First-principles data

According to r2SCAN, Ta on Al's site in wurtzite AlN (P63mc) (charge +1, 1 unpaired electron) (remark: the force constants are rough) has an on-site IFC of Ta (softest axis) of 20.0 eV/Å², an on-site force constant of Ta along the intermediate principal axis of 22.8 eV/Å² and an on-site spring constant k_max of tantalum in the direction of greatest stiffness of 32.0 eV/Å².